Simulation summary

We ran DFT-HSE06 on AlC2CsO3S3 [P1, #1] (remark: doubtful: the cell and its end members may not have kept one structure) and found that its mixing energy relative to CsAlC2O6 and CsAlC2S6 in the R-3 structure is 59.14 meV atom⁻¹. We ran DFT (LDA) on GeSi5 [C2/m, #12] (on the lattice of SnSi5) and found that its calculated E_gap is 0.5 eV. When Ag5Al [P4/mmm, #123] (at 6 GPa) is calculated with DFT-PBEsol (remark: without LO-TO splitting), the top zone-centre optical mode is 278 cm⁻¹. We ran SevenNet-l3i5 (machine-learned potential) on Ge3PdSr [Fmm2, #42] and found that its volume is 21 Å³/atom. When Ga2PbTe4 [C2/m] is calculated with DFT-PBEsol, the lowest optical-branch frequency at the BZ center (negative for an imaginary mode) is 25.09 cm⁻¹. When AlGa2Sb3 [Cm, #8] is calculated with DFT-PBEsol, the volume is 29 Å³/atom. When 2H-silicon (-1.5% biaxial strain in the (0001) plane) is calculated with PET-OMat-S (machine-learned potential), the lowest optical-branch frequency at the BZ center (negative for an imaginary mode) is 104.1 cm⁻¹, the directionally averaged lattice thermal conductivity κL at 300 K is 112.1 W/(m·K), the κL perpendicular to c at 300 K is 116.8 W/(m·K), the lattice thermal conductivity κL along c at 300 K is 102.9 W/(m·K) and the orientation-averaged phonon thermal conductivity at 300 K for isotopically pure material is 118.2 W/(m·K). Experiment gives unstrained Si (cubic, Fd-3m) a thermal conductivity of 1.56 W/(cm K). Experiment gives unstrained Si (fcc, Fd-3m) a thermal conductivity of 148 W/(m K) (298 K). When Ir2Si [Fm-3m] is calculated with DFT-HSE06, the elastic tensor component C44 is 7.39 GPa, the ν (Hill average) is 0.426, the longitudinal wave velocity of the polycrystalline aggregate is 4.668 km/s, the speed of sound (shear waves, polycrystal) is 1.680 km/s and the Debye temperature ΘD from the average sound velocity is 232.6 K. When AlIn3S2Si2 [C2, #5] is calculated with DFT (LDA), the volume is 25 Å³/atom. When C4NbZr3 [Pmmm, #47] is calculated with MACE-MPA-0 (machine-learned potential), the incompressibility is 291 GPa. When BHf3N2 [Immm, #71] (-0.75% biaxial strain in the (001) plane) is calculated with DFT-r2SCAN, the a is 3.249 Å, the b-axis lattice constant is 4.571 Å, the unit cell dimension c is 9.861 Å, the density is 13.02 g/cm3, the average nearest-neighbor distance is 2.286 Å and the minimum first-shell coordination distance d_min of B is 2.286 Å. We ran DFT-PBEsol on Al9LaSc2 [R-3m, #166] and found that its volume is 19 Å³/atom. When AgLiSe4SiZn [I-4, #82] is calculated with DFT-r2SCAN, the ΔHf is -0.7 eV/atom. When GeMnRhTi [F-43m, #216] (-0.8% biaxial strain in the (001) plane) is calculated with DFT (LDA), the lowest optical-branch frequency at the BZ center (negative for an imaginary mode) is 222.3 cm⁻¹. When MgAl4As4Se [R3m] is calculated with DFT-PBEsol, the ΔHf is -0.6 eV/atom. We ran DFT-PBEsol on Be2HgSe4Zn [Cm, #8] (+5.4% shear strain between [100] and [010]) and found that its lowest optical-branch frequency at the BZ center (negative for an imaginary mode) is 27.79 cm⁻¹.